Computed values

Calculations on Cr6PdPtN2 [Fm-3m] with MACE-MPA-0 (machine-learned potential) yield a volume of 11 Å3/atom. With r²SCAN, we obtain for TiNiGe [Pnma] (-1% uniaxial strain along [010]) (remark: without LO-TO splitting) a highest-frequency Γ mode without LO–TO splitting of 316 cm^-1. Calculations on Zn4SSe2Te [Pmm2] (+2.4% shear strain between [100] and [010]) with PET-MAD-S 1.6 (machine-learned potential) yield an E_strained − E_unstrained of 0.805 meV per atom and a shear stress of 0.465 GPa. Calculations on ordered Si0.75Ge0.25C [P-43m] with HSE yield a calculated energy gap of 2.5 eV. Calculations on CsRb5Au2Br4 [C2/m] (-1.5% biaxial strain in the (001) plane) with r²SCAN+D4 yield a volume of 42 Å3/atom. Calculations on TaNbC [Fmmm] with HSE yield a compression modulus of 283 GPa. With rev-vdW-DF2, we obtain for Nb3CN2 [Amm2] a calculated energy gap of 0.0 eV. Calculations on Ni5GeAs [P4/mmm] with r²SCAN yield a DOS within ~0.2 eV of EF of 0.579 states/eV per atom. Calculations on AgPdSn [Amm2] with GGA-PBEsol yield a compression modulus of 117 GPa. With r²SCAN, we obtain for VTlF3 [Pm-3m] a calculated energy gap of 1.0 eV. Calculations on Zr2Nb2SnGe [Cmcm] with HSE yield a volume of 20 Å3/atom. Calculations on AgCuCdSiTe4 [I-4] (+1% biaxial strain in the (110) plane) with SevenNet-l3i5 (machine-learned potential) yield an E_strained − E_unstrained of 1.175 meV per atom and an average in-plane normal stress (+ tensile, − compressive) of 0.622 GPa. With r²SCAN+D3(BJ), we obtain for ordered Cs0.5Rb1.5Se [P-4m2] (on the lattice of CsRb3S2) a calculated energy gap of 2.2 eV. Calculations on CSi3 [R3m] with GGA-PBEsol yield a DOS within ~0.2 eV of EF of 0.215 states/eV per atom. With rVV10, we obtain for HfSn3S3Se5 [P3m1] (+0.5% uniaxial strain along [11-20]) a volume of 26 Å3/atom. Calculations on Mg3SSe2 [Immm] with PBEsol+D3(BJ) yield a calculated minimum direct energy gap of 1.952 eV. With GAM, we obtain for NaLi2AsBr6 [R-3] a one-third of the trace of the high-frequency dielectric tensor of 4.009, a n_avg (long-wavelength limit, mean over directions) of 2.002 and a Δn (ne − no) of -0.207. With rVV10, we obtain for Hf3SSeTe4 [P3m1] (remark: without LO-TO splitting) a highest-frequency Γ mode without LO–TO splitting of 257 cm^-1. Calculations on TaMn [Pm-3m] with r²SCAN (remark: without LO-TO splitting) yield a highest-frequency Γ mode without LO–TO splitting of 234 cm^-1. With MACE-MPA-0 (machine-learned potential), we obtain for Zr2FeRh [P4/mmm] an E_form of -0.5 eV atom⁻¹. With DFT-LDA, we obtain for Ba5SrTe2Se4 [C2/m] (remark: doubtful: it includes the strain energy of another functional's geometry) an E_form of -2.0 eV atom⁻¹. Calculations on ordered Zr0.25Ti0.75C [Cmmm] with DFT-LDA yield a DOS within ~0.2 eV of EF of 0.158 states/eV per atom. Calculations on Ga4AlP4As [Imm2] with r²SCAN yield a calculated energy gap of 1.7 eV. Calculations on SbScF6 [R-3] with PET-MAD-S 1.6+D3(BJ) (machine-learned potential) (remark: doubtful: it relaxed to a cell whose proportions differ from the given one's by over 8%) yield an arithmetic mean of the Voigt and Reuss shear moduli of 16.78 GPa, an aggregate Young's modulus Y (VRH) of 38.77 GPa, an elastic stiffness coefficient c11 of 33.92 GPa, an elastic stiffness coefficient c12 of -2.83 GPa, an elastic stiffness coefficient c13 of 21.69 GPa and an elastic stiffness coefficient c33 of 59.47 GPa.